NbW3S7Se (Cm, No. 8), neutral sulfur vacancy (site 6 of 7), pure-element reservoirs, 24-atom supercell by r²SCAN+D3(BJ) => E_f 3.18 eV
Rh2NiAl3 (P4/mmm, No. 123) by HSE12s => computed bandgap energy 0.00 eV
Hf4GeC2Bi (P-6m2, No. 187), neutral carbon vacancy, supercell of 32 atoms by DFT-HSE06 => electronic DOS in a window of about ±0.4 eV centered on the Fermi energy 0.385 states/eV per atom
MoNi9Ga2 (P4/mmm, No. 123), neutral molybdenum-on-gallium antisite defect, supercell of 48 atoms by BEEF-vdW => electronic DOS in a window of about ±0.4 eV centered on the Fermi energy 0.755 states/eV per atom